Computed values

Within r2SCAN+U, 4H-strontium manganite [P6_3/mmc] is found to have a maximum spin polarization of the current over all directions of 0.0 %, a maximum altermagnetic spin splitting of 0.00 eV, an average altermagnetic (AM) splitting of opposite-spin bands of 0.000 eV and an energy gain of the most stable altermagnetic configuration over the lowest non-altermagnetic one of -60.5 meV per magnetic atom.
Within r2SCAN+rVV10, Cr2TiO5 [Cc] is found to have a maximum spin polarization of the current over all directions of 0.0 %, a maximum altermagnetic spin splitting of 0.00 eV, an average altermagnetic (AM) splitting of opposite-spin bands of 0.000 eV and an energy gain of the most stable altermagnetic configuration over the lowest non-altermagnetic one of -6.4 meV per magnetic atom.
Within r2SCAN+U, NiTa2O6 (nickel tantalate) [P4_2/mnm] is found to have a maximum spin polarization of the current over all directions of 0.0 %, a maximum altermagnetic spin splitting of 0.00 eV, an average altermagnetic (AM) splitting of opposite-spin bands of 0.000 eV and an energy gain of the most stable altermagnetic configuration over the lowest non-altermagnetic one of -4.0 meV per magnetic atom.
Within r2SCAN+rVV10, melanothallite (Cu2OCl2) is found to have a maximum spin polarization of the current over all directions of 0.0 %, a maximum altermagnetic spin splitting of 0.00 eV, an average altermagnetic (AM) splitting of opposite-spin bands of 0.000 eV and an energy gain of the most stable altermagnetic configuration over the lowest non-altermagnetic one of -7.0 meV per magnetic atom.
Within r²SCAN, TiFeAs [Pnma] is found to have a maximum spin polarization of the current over all directions of 5 %, a maximum altermagnetic spin splitting of 0.45 eV, an average altermagnetic (AM) splitting of opposite-spin bands of 0.082 eV and an energy gain of the most stable altermagnetic configuration over the lowest non-altermagnetic one of 15.6 meV per magnetic atom.
Within r2SCAN+U, CsMn2F6 [Imma] is found to have a maximum spin polarization of the current over all directions of 0.0 %, a maximum altermagnetic spin splitting of 0.00 eV, an average altermagnetic (AM) splitting of opposite-spin bands of 0.000 eV and an energy gain of the most stable altermagnetic configuration over the lowest non-altermagnetic one of -32.6 meV per magnetic atom.
NiCrBr4 [Pc] was studied in r2SCAN+U+rVV10, where its maximum spin polarization of the current over all directions equals 0.0 %, its maximum altermagnetic spin splitting equals 0.00 eV, its average altermagnetic (AM) splitting of opposite-spin bands equals 0.000 eV and its energy gain of the most stable altermagnetic configuration over the lowest non-altermagnetic one equals -0.5 meV per magnetic atom.
K2CoO2 [P2_1/c] was studied in r²SCAN, where its maximum spin polarization of the current over all directions equals 0.0 %, its maximum altermagnetic spin splitting equals 0.00 eV, its average altermagnetic (AM) splitting of opposite-spin bands equals 0.000 eV and its energy gain of the most stable altermagnetic configuration over the lowest non-altermagnetic one equals -129.5 meV per magnetic atom.
Within r²SCAN, TlCuMnS2 [Cccm] is found to have a maximum spin polarization of the current over all directions of 0.0 %, a maximum altermagnetic spin splitting of 0.00 eV and an average altermagnetic (AM) splitting of opposite-spin bands of 0.000 eV.
CuMnO(SO4) [C2/c] was studied in r²SCAN, where its maximum spin polarization of the current over all directions equals 0.0 %, its maximum altermagnetic spin splitting equals 0.00 eV, its average altermagnetic (AM) splitting of opposite-spin bands equals 0.000 eV and its energy gain of the most stable altermagnetic configuration over the lowest non-altermagnetic one equals -7.0 meV per magnetic atom.
Within r²SCAN, AgCuF3 [C2/c] is found to have a maximum spin polarization of the current over all directions of 0.0 %, a maximum altermagnetic spin splitting of 0.00 eV, an average altermagnetic (AM) splitting of opposite-spin bands of 0.000 eV and an energy gain of the most stable altermagnetic configuration over the lowest non-altermagnetic one of -22.9 meV per magnetic atom.
Within r²SCAN, Ag2Cu2O3 [I4_1/amd] is found to have a maximum spin polarization of the current over all directions of 0.0 %, a maximum altermagnetic spin splitting of 0.00 eV, an average altermagnetic (AM) splitting of opposite-spin bands of 0.000 eV and an energy gain of the most stable altermagnetic configuration over the lowest non-altermagnetic one of -15.8 meV per magnetic atom.
NiMnO(PO4) [C2/c] was studied in r2SCAN+U, where its maximum spin polarization of the current over all directions equals 0.0 %, its maximum altermagnetic spin splitting equals 0.00 eV, its average altermagnetic (AM) splitting of opposite-spin bands equals 0.000 eV and its energy gain of the most stable altermagnetic configuration over the lowest non-altermagnetic one equals -9.4 meV per magnetic atom.
Li2OsF6 [P4_2/mnm] was studied in r²SCAN, where its maximum spin polarization of the current over all directions equals 0.0 %, its maximum altermagnetic spin splitting equals 0.00 eV, its average altermagnetic (AM) splitting of opposite-spin bands equals 0.000 eV and its energy gain of the most stable altermagnetic configuration over the lowest non-altermagnetic one equals -0.4 meV per magnetic atom.
Within r2SCAN+U, Co3(BO3)2 [Pnnm] is found to have a maximum spin polarization of the current over all directions of 0.0 %, a maximum altermagnetic spin splitting of 0.00 eV and an average altermagnetic (AM) splitting of opposite-spin bands of 0.000 eV.
CsCoBr3 [P63/mmc] was studied in r2SCAN+U, where its maximum spin polarization of the current over all directions equals 0.0 %, its maximum altermagnetic spin splitting equals 0.00 eV, its average altermagnetic (AM) splitting of opposite-spin bands equals 0.000 eV and its energy gain of the most stable altermagnetic configuration over the lowest non-altermagnetic one equals -0.5 meV per magnetic atom.